Simulation summary

CuCoSr2 (R3m, #160) by DFT (r2SCAN) (remark: doubtful: the cell isn't fully relaxed) => N(E) within ~0.2 eV of EF 0.696 states/eV per atom, mean Fermi velocity ⟨vF⟩ 3.022 10⁵ m/s, spin polarization P close to the Fermi level -30.12 %, maximum local spin moment 1.872 μ_B
Mo (Fddd) by DFT-PBEsol => N(E) within ~0.2 eV of EF 0.739 states/eV per atom, mean Fermi velocity ⟨vF⟩ 5.151 10⁵ m/s
famatinite-type Cu3AsSe4, applied [110]–[001] shear of +1.5% by DFT (LDA) => N(E) within ~0.2 eV of EF 0.332 states/eV per atom, strain energy per atom 0.527 meV per atom, shear component of the stress tensor 0.528 GPa
PtRuZrSc (F-43m, #216) by r²SCAN+SOC => N(E) within ~0.2 eV of EF 0.719 states/eV per atom
TiRu2RhAl2 (Cmmm), +2.4% uniaxial strain along [010] by r²SCAN+SOC => N(E) within ~0.2 eV of EF 0.356 states/eV per atom, strain energy per atom 6.941 meV per atom, uniaxial normal stress (compression negative) 6.826 GPa
Pt3TeSSe4 (P3m1, #156), +1% (0001) biaxial strain by rVV10 => N(E) within ~0.2 eV of EF 0.340 states/eV per atom, strain energy per atom 2.102 meV per atom, average in-plane stress (tensile positive) 1.447 GPa
InAg3Sr2 (Cm, #8), same cell size and shape as Ba2Ag3In by DFT-PBEsol => N(E) within ~0.2 eV of EF 0.588 states/eV per atom, unscreened plasma energy averaged over polarisation directions 3.361 eV, ρ0λ averaged over transport directions 20.95 10⁻¹⁶ Ω m²
WAl3 (Pm-3m), on the lattice of TiAl3 by DFT-PBEsol => N(E) within ~0.2 eV of EF 0.780 states/eV per atom, mean Fermi velocity ⟨vF⟩ 4.078 10⁵ m/s
Ta5Pt (C2/m) by hybrid DFT (HSE06) (remark: doubtful: the k-mesh, or the interpolation on it, may be too coarse) => N(E) within ~0.2 eV of EF 0.494 states/eV per atom
SnMnCu2SSe3 (Cm, #8) by DFT (r2SCAN) => N(E) within ~0.2 eV of EF 0.035 states/eV per atom, spin polarization P close to the Fermi level 61.85 %, maximum local spin moment 4.327 μ_B
VCaO2H (P4/mmm, #123) by WC (remark: not the ground state; doubtful) => N(E) within ~0.2 eV of EF 0.407 states/eV per atom
CuNiSb2 (P-3m1, #164), -2% (11-20) biaxial strain by DFT (r2SCAN) => N(E) within ~0.2 eV of EF 0.351 states/eV per atom, mean Fermi velocity ⟨vF⟩ 7.740 10⁵ m/s, strain energy per atom 7.787 meV per atom, average in-plane stress (tensile positive) -3.547 GPa